r2SCAN+rVV10 predicts that monoclinic Tl2YAcSe4 (P2/m, No. 10) has a field gradient Vzz (Y) of 1.91 ×10²¹ V/m², a field gradient's asymmetry (Y) of 0.35, a field gradient Vzz (Ac) of 10.7 ×10²¹ V/m² and a field gradient's asymmetry (Ac) of 0.88.

r²SCAN predicts that tetragonal Rh2NbSn (I4/mmm, No. 139) has a field gradient Vzz (Sn) of 9.77 ×10²¹ V/m² and a field gradient's asymmetry (Sn) of 0.00.

r²SCAN gives monoclinic CaCu3O(PO4)3 (P21/m, No. 11) a field gradient Vzz (Ca) of -1.59 ×10²¹ V/m², a field gradient's asymmetry (Ca) of 0.95, a quadrupole coupling size (Ca) of 1.57 MHz and a highest NQR line (Ca) of 0.303 MHz.

r²SCAN gives monoclinic Sr8Ir2In (C2/m, No. 12) a field gradient Vzz (In) of -4.08 ×10²¹ V/m², a field gradient's asymmetry (In) of 0.09, a quadrupole coupling size (In) of 76.2 MHz and a highest NQR line (In) of 12.7 MHz.

r2SCAN+U predicts that rhombohedral Mn2Sn(PO4)3 (R-3c, No. 167) has a field gradient Vzz (P) of -3.88 ×10²¹ V/m² and a field gradient's asymmetry (P) of 0.90.

r²SCAN predicts that tetragonal Rb2NaTiOF5 (I4mm, No. 107) has a field gradient Vzz (Rb) of 2.00 ×10²¹ V/m², a field gradient's asymmetry (Rb) of 0.37, a quadrupole coupling size (Rb) of 6.44 MHz, a highest NQR line (Rb) of 3.29 MHz, a field gradient Vzz (Na) of -0.49 ×10²¹ V/m² and a field gradient's asymmetry (Na) of 0.00.

r²SCAN predicts that monoclinic LiBaBO3 (P21/c, No. 14) has a field gradient Vzz (Li) of -0.077 ×10²¹ V/m², a field gradient's asymmetry (Li) of 0.57, a quadrupole coupling size (Li) of 0.075 MHz, a highest NQR line (Li) of 0.039 MHz, a field gradient Vzz (Ba) of 8.97 ×10²¹ V/m² and a field gradient's asymmetry (Ba) of 0.47.

r²SCAN gives triclinic Cu3OF5 (P-1, No. 2) a field gradient Vzz (O) of -16.4 ×10²¹ V/m², a field gradient's asymmetry (O) of 0.26, a quadrupole coupling size (O) of 10.2 MHz and a highest NQR line (O) of 3.01 MHz.